DFT results

formula  space group  system  method  result
Pb3Hg2Te5  C2/m, No. 12  +2.4% biaxial strain in the (100) plane  MACE-MPA-0 (machine-learned potential)  strain energy 4.996 meV per atom; mean biaxial stress (tension positive) 0.400 GPa
Ni6InAs  P4/mmm, No. 123  -1.5% biaxial strain in the (001) plane  MACE-MPA-0 (machine-learned potential)  strain energy 3.815 meV per atom; mean biaxial stress (tension positive) -3.377 GPa
B20 CoSi  P213  -3% biaxial strain in the (001) plane  PW91  strain energy 26.11 meV per atom; mean biaxial stress (tension positive) -12.97 GPa
Ti4InAlC2  P-6m2, No. 187  +3% biaxial strain in the (0001) plane  PET-OMAD-S (machine-learned potential)  strain energy 23.44 meV per atom; mean biaxial stress (tension positive) 8.545 GPa
K6TaNbO16  C2, No. 5  -2% biaxial strain in the (001) plane  GGA-PBE  strain energy 2.774 meV per atom; mean biaxial stress (tension positive) -1.191 GPa
Mg7PbSe6Te2  Amm2  +1.2% uniaxial strain along [001]  PBE+D3(BJ)  strain energy 0.249 meV per atom; uniaxial stress (tension positive) 0.226 GPa
alpha-lithium aluminium oxide  R-3m, No. 166  +0.75% biaxial strain in the (0001) plane  MACE-MPA-0 (machine-learned potential)  strain energy 1.477 meV per atom; mean biaxial stress (tension positive) 3.730 GPa
wurtzite carborundum  -  +1.6% biaxial strain in the (10-10) plane  PET-OMAD-S (machine-learned potential)  strain energy 8.496 meV per atom; mean biaxial stress (tension positive) 8.037 GPa
Ti3Nb2N5  Immm, No. 71  +2% biaxial strain in the (001) plane, other dimensions held  PET-MAD-S 1.6 (machine-learned potential)  strain energy 14.69 meV per atom; mean biaxial stress (tension positive) 11.08 GPa
Pt2Pd3RuSi3  Pm, No. 6  -2.25% uniaxial strain along [100], other dimensions held  PET-OMat-S (machine-learned potential)  strain energy 6.527 meV per atom; uniaxial stress (tension positive) -6.443 GPa
InGaO3  R32, No. 155  -1.5% biaxial strain in the (11-20) plane, other dimensions held  PET-OMAD-S (machine-learned potential)  strain energy 6.531 meV per atom; mean biaxial stress (tension positive) -6.433 GPa
ordered Sn0.5Ge0.25Si0.25  Cm, No. 8  -0.8% uniaxial strain along [100]  GFN1-xTB (tight binding)  strain energy 0.411 meV per atom; uniaxial stress (tension positive) -0.566 GPa